Simulation summary

* ZrAlF₇ in Cmme, No. 67: r²SCAN crystallographic density Dx 4.07 g/cc, atomization energy per atom 5.64 eV per atom
* V7Si16 in F222: r²SCAN crystallographic density Dx 4.50 g/cc, energy relative to competing phases 71 meV per atom, atomization energy per atom 5.02 eV per atom, density of states at the Fermi energy 0.48 per eV per atom
* BaSnF6 in R-3: r²SCAN crystallographic density Dx 5.26 g/cc, energy relative to competing phases -105 meV per atom, atomization energy per atom 4.69 eV per atom
* Pd₂Ni₃Si₅ in P2₁/c, No. 14: r²SCAN crystallographic density Dx 6.73 g/cc, energy relative to competing phases 44 meV per atom, atomization energy per atom 5.01 eV per atom, density of states at the Fermi energy 0.29 per eV per atom
* Ga₂IrZr₆ in P6̄2m, No. 189: r²SCAN crystallographic density Dx 7.91 g/cc, energy relative to competing phases 31 meV per atom, atomization energy per atom 5.79 eV per atom, density of states at the Fermi energy 1.13 per eV per atom
* Pd₆CaNa₂KB₂ in P6/mmm, No. 191: r²SCAN crystallographic density Dx 6.00 g/cc, atomization energy per atom 3.89 eV per atom, density of states at the Fermi energy 0.188 per eV per atom
* BiAlB₂O₆ in R3̄, No. 148: r2SCAN+rVV10 crystallographic density Dx 5.81 g/cc, energy relative to competing phases 6 meV per atom, atomization energy per atom 6.13 eV per atom
* SbP9 in P21/m: r2SCAN+rVV10 crystallographic density Dx 2.89 g/cc, energy relative to competing phases 15 meV per atom, atomization energy per atom 3.47 eV per atom
* Al₂ZnCu₃Si₅AsP₁₂ in I4̄, No. 82: r²SCAN crystallographic density Dx 3.35 g/cc, energy relative to competing phases 28 meV per atom, atomization energy per atom 3.97 eV per atom
* CrB-type yttrium monosilicide: r²SCAN crystallographic density Dx 4.47 g/cc, atomization energy per atom 5.29 eV per atom, density of states at the Fermi energy 0.476 per eV per atom; vs lab value: density 4.515 g/cm³ (X-ray)
* PtMnGe in P6̄2m, No. 189: r²SCAN crystallographic density Dx 11.43 g/cc, energy relative to competing phases 43 meV per atom, atomization energy per atom 4.73 eV per atom, density of states at the Fermi energy 0.38 per eV per atom
* RePdN₂ in P6₃/mmc, No. 194: r²SCAN crystallographic density Dx 11.96 g/cc, energy relative to competing phases -127 meV per atom, atomization energy per atom 5.47 eV per atom, density of states at the Fermi energy 0.20 per eV per atom
* Ta₂Si (ditantalum silicide) in I4/mcm, No. 140: r2SCAN+rVV10 crystallographic density Dx 13.57 g/cc, energy relative to competing phases -5 meV per atom, atomization energy per atom 7.79 eV per atom, density of states at the Fermi energy 0.47 per eV per atom; vs lab value: density 13.54 g/cm³ (tetragonal, theoretical density)
* Al₂PdNi₇ in P4/m, No. 83: r²SCAN crystallographic density Dx 8.33 g/cc, energy relative to competing phases 66 meV per atom, atomization energy per atom 4.70 eV per atom, density of states at the Fermi energy 0.78 per eV per atom
* Ta (tantalum metal) in Pnma, No. 62: r²SCAN crystallographic density Dx 16.59 g/cc, atomization energy per atom 7.92 eV per atom, density of states at the Fermi energy 1.183 per eV per atom; vs lab value: Ta (Im-3m): density 16600 kg/m³ (at STP), cohesive energy 185 kcal/mol (298 K)
* PdMgBr₆ in P3̄1c, No. 163: r²SCAN crystallographic density Dx 4.40 g/cc, energy relative to competing phases -19 meV per atom, atomization energy per atom 2.57 eV per atom
* Ni5Ta11O32 in Cmmm: r²SCAN crystallographic density Dx 8.55 g/cc, energy relative to competing phases 19 meV per atom, atomization energy per atom 6.91 eV per atom, density of states at the Fermi energy 0.12 per eV per atom
* YPt2Al in P63/mmc: r²SCAN crystallographic density Dx 11.27 g/cc, energy relative to competing phases 18 meV per atom, atomization energy per atom 6.03 eV per atom, density of states at the Fermi energy 0.49 per eV per atom
* Ga₂S₃ (gallium sesquisulfide) in P3̄c1, No. 165: r2SCAN+rVV10 crystallographic density Dx 2.90 g/cc, energy relative to competing phases 47 meV per atom, atomization energy per atom 3.83 eV per atom; vs lab value: Ga2S3 (Cc): cohesive energy 3.92 eV per atom (heats of formation); Ga2S3 (hexagonal): density 3.7 g/cm³
* HoRhBi in P-62m: r²SCAN crystallographic density Dx 12.06 g/cc, energy relative to competing phases 27 meV per atom, density of states at the Fermi energy 0.50 per eV per atom
* alpha-quartz beryllium fluoride: r2SCAN+rVV10 crystallographic density Dx 2.49 g/cc, energy relative to competing phases -1910 meV per atom, atomization energy per atom 5.41 eV per atom; vs lab value: BeF2 (amorphous, glass): density 1.99 g/cm³; BeF2 (phase not stated): cohesive energy 1502 kJ/mol (atomization energy of the solid, per formula unit)
* BeCo₂Ti in Fm3̄m, No. 225: r²SCAN crystallographic density Dx 6.82 g/cc, energy relative to competing phases -43 meV per atom, atomization energy per atom 4.83 eV per atom, density of states at the Fermi energy 0.08 per eV per atom
* WTe₂ (tungsten telluride) in R3m, No. 160: r2SCAN+D4 crystallographic density Dx 9.30 g/cc, energy relative to competing phases 35 meV per atom; vs lab value: WTe2 (Pmn21): density 9.43 g/cm³
* Pt₂BiTe₃ in P3̄m1, No. 164: r²SCAN crystallographic density Dx 10.44 g/cc, energy relative to competing phases 1 meV per atom, atomization energy per atom 3.80 eV per atom, density of states at the Fermi energy 0.43 per eV per atom